{"formula": "β-Si3N4", "case": "pair made of a Ti-on-Si substitution and a Mg-on-Si substitution (TiSi–MgSi), total spin moment of 1 μB in the -1 charge state and 0 μB in the -2 charge state", "xc": "HISS", "remark": "such values missed their lab check", "vertical optical emission energy, conduction band to defect, charge -1 before capture [eV]": 3.77, "vertical photoionization energy for electron emission from charge state -2 [eV]": 5.77, "vertical emission energy for radiative hole capture at charge state -2 [eV]": 0.85, "E_abs for hole photoemission to the valence band from q = -1 (vertical) [eV]": 2.86}
{"formula": "4H-SiC", "case": "pair made of an Al-on-Si substitution and an Al-on-Si substitution (AlSi–AlSi), h-site Si next to h-site Si, N↑ − N↓ equivalent to 1 μB with defect charge -1 and 0 μB with defect charge -2", "xc": "HISS", "remark": "the pair isn't bound at some charges; such values missed their lab check", "vertical optical emission energy, conduction band to defect, charge -1 before capture [eV]": 2.15, "vertical photoionization energy for electron emission from charge state -2 [eV]": 3.06, "vertical emission energy for radiative hole capture at charge state -2 [eV]": 0.62, "E_abs for hole photoemission to the valence band from q = -1 (vertical) [eV]": 1.53}
{"formula": "rutile TiO2", "sg": "P4_2/mnm, no. 136", "case": "vacancy on the Ti sublattice (VTi), net magnetization 1 μB (q = -1), 0 μB (q = -2), metastable geometry for q = -2", "xc": "DD-r2SCAN", "remark": "one charge is never the lowest (negative U); depends on the cell's size; the host also self-traps holes; such values missed their lab check", "vertical emission energy for radiative hole capture at charge state -2 [eV]": 0.19, "E_abs for hole photoemission to the valence band from q = -1 (vertical) [eV]": 3.21}
{"formula": "HfZrO4", "sg": "Pc", "case": "La on Hf's site, net spin 2 μB at charge +1 and 1 μB at charge 0", "xc": "hybrid DFT (HSE06)", "remark": "the same atoms are lower as another defect; such energies were too low in their lab check", "vertical optical emission energy, conduction band to defect, charge +1 before capture [eV]": 3.58}
{"formula": "wurtzite GaN", "sg": "P6_3mc, no. 186", "case": "pair made of a vacancy on the Ga sublattice and an Al-on-Ga substitution (VGa–AlGa), total spin moment of 3 μB in the 0 charge state and 2 μB in the -1 charge state", "xc": "DFT (r2SCAN)", "remark": "the spin is unsure; such energies were too low in their lab check", "vertical optical emission energy, conduction band to defect, charge 0 before capture [eV]": 1.04, "vertical photoionization energy for electron emission from charge state -1 [eV]": 1.79, "vertical emission energy for radiative hole capture at charge state -1 [eV]": 0.58, "E_abs for hole photoemission to the valence band from q = 0 (vertical) [eV]": 1.33}
{"formula": "monoclinic ZrO2", "case": "vanadium-on-Zr substitution, total spin moment of 0 μB in the +1 charge state and 1 μB in the 0 charge state", "xc": "HISS", "remark": "the host also self-traps holes; such values missed their lab check", "vertical emission energy for radiative hole capture at charge state 0 [eV]": 0.65, "E_abs for hole photoemission to the valence band from q = +1 (vertical) [eV]": 3.20}
{"formula": "bixbyite In2O3", "sg": "Ia-3", "case": "N on O's site next to a vacancy of In, on the In site with 6 O neighbours at a mean 2.19 Å, net spin 1 μB at charge +3 and 0 μB at charge +2", "xc": "hybrid DFT (HSE06)", "remark": "it has rearranged away from the named sites; one charge is never the lowest (negative U); the same atoms are lower as another defect; such energies were too low in their lab check", "vertical optical emission energy, conduction band to defect, charge +3 before capture [eV]": 1.26}
{"formula": "monoclinic HfO2", "case": "pair made of H at an interstitial site and a W-on-Hf substitution (H(i)–W(Hf)), net magnetization 1 μB (q = +2), 2 μB (q = +1), metastable geometry for q = +1", "xc": "hybrid DFT (HSE06)", "remark": "the pair isn't bound at some charges; the host also self-traps holes; such energies were too low in their lab check", "vertical emission energy for radiative hole capture at charge state +1 [eV]": 2.32, "E_abs for hole photoemission to the valence band from q = +2 (vertical) [eV]": 4.28}